First-principles data

zinc-blende ZnS (F-43m, #216); r2SCAN meta-GGA; calculated band gap 2.72 eV [observed: band gap 3.67 eV (cubic, 298 K)]
In2B3Sb5 (R3m, #160); HSE06 hybrid DFT; calculated band gap 0.00 eV
TaSb2N3 (P4/mmm, #123); HSE06 hybrid DFT; calculated band gap 0.00 eV
Mg3ZnS3Te (Pm); HISS; calculated band gap 3.34 eV
CdSnGeZnO4 (Pm, #6); GW (G₀W₀@r²SCAN); calculated band gap 1.52 eV
Al6PAs2Sb3 (P3m1, #156), -1.5% biaxial strain in the (0001) plane; HSE06 hybrid DFT; calculated band gap 1.07 eV
β-CuAlO2; LMBJ; calculated band gap 1.05 eV
Au2POF5 (Imm2, #44), on the lattice of Ag2POF5; HSE06 hybrid DFT; calculated band gap 2.48 eV